Crystal	Functional	Result
trigonal SiTe<sub>2</sub>(0001)/monoclinic In<sub>2</sub>Ge<sub>2</sub>O<sub>7</sub>(010) interface	r2SCAN+rVV10	shortest nearest-neighbor distance across the interface 2.88 Å; interface dipole (ID) -0.791 eV
L12 HfIr<sub>3</sub>(110)/orthorhombic Sr<sub>3</sub>Sn<sub>2</sub>O<sub>7</sub>(100) interface, fit 2	r2SCAN+rVV10	shortest nearest-neighbor distance across the interface 2.19 Å; interface dipole (ID) 2.89 eV
hexagonal Zr<sub>3</sub>Al<sub>3</sub>C<sub>5</sub>(0001)/tetragonal MgSiAs<sub>2</sub>(100) interface	r2SCAN+rVV10	shortest nearest-neighbor distance across the interface 2.05 Å; interface dipole (ID) -1.30 eV
pyrite-type PdAs<sub>2</sub>(100)/cubic NaBr(100) interface	r2SCAN+rVV10	shortest nearest-neighbor distance across the interface 3.06 Å; interface dipole (ID) 0.369 eV
rock-salt NdTe(100)/rhombohedral NaTmS<sub>2</sub>(10-14) interface	r2SCAN+rVV10	shortest nearest-neighbor distance across the interface 3.01 Å; interface dipole (ID) 0.330 eV
fcc Ag(111)/monoclinic B<sub>4</sub>C(010) interface	r2SCAN+rVV10	shortest nearest-neighbor distance across the interface 2.18 Å
WC-type MoP(10-11)/tetragonal CdZnTe<sub>2</sub>(100) [zincblende (110)] interface	r2SCAN+rVV10	shortest nearest-neighbor distance across the interface 2.66 Å; interface dipole (ID) -0.619 eV
orthorhombic BaPd(010)/cubic GaP(110) interface	r2SCAN+rVV10	shortest nearest-neighbor distance across the interface 2.32 Å; interface dipole (ID) -2.55 eV